When CoFeNi (space group Imm2, No. 44) (uniaxial [010] strain of +0.5%) is calculated with PBEsol, the lattice constant a is 2.439 Å, the lattice constant b is 3.533 Å, the lattice constant c is 7.444 Å, the density is 8.981 g/cm³, the mean distance to the nearest neighbour is 2.439 Å and the shortest distance from Fe to its first shell of neighbours is 2.439 Å.
When Hf2ZrS5Se (space group P3m1) (+1.5% biaxial strain in the (0001) plane) is calculated with MACE-MPA-0+D3(BJ) (machine-learned potential), the energy relative to the unstrained cell is 5.064 meV/atom and the mean in-plane stress, positive in tension is 2.355 GPa.
When AuPb4 (space group Ccce, No. 68) (sheared by +1.8% between the [100] and [001] axes) is calculated with PBEsol, the density of states within about 0.2 eV of the Fermi level is 0.500 states/eV per atom and the shear stress is 0.251 GPa.
We ran PBE on MnAu2 (space group I4/mmm) (on the lattice of BeAu2) (remark: without LO-TO splitting) and found that its highest zone-center phonon frequency is 262 cm-1.